First-principles data

[r2SCAN meta-GGA] LaO6OsRa2 [P63mc]: V/N = 18 Å3/atom
[DFT (PBE)] AlF6KLi2 [C2/m]: formation energy from the elements = -3.2 eV atom⁻¹
[a learned potential, harmonic, on a structure that the potential relaxed and DFT didn't] Ba3ClInO4 [P-43m]: lowest Γ-point optical phonon frequency from a machine-learned potential (negative if imaginary) = 68 cm⁻¹, MLIP highest zone-center phonon frequency without the non-analytical correction = 552 cm⁻¹, lowest cell-doubling zone-boundary phonon frequency (MLIP, imaginary modes shown as negative) = -12 cm⁻¹, largest imaginary phonon frequency from a machine-learning potential (given as negative, 0 if none) = -12 cm⁻¹, phonon ω_max (MLIP) = 553 cm⁻¹
[r2SCAN meta-GGA] CCs4N2Pt [C2/m]: density ρ = 4.57 g/cm^3, energy relative to competing phases = 16 meV atom⁻¹, cohesion energy = 3.58 eV atom⁻¹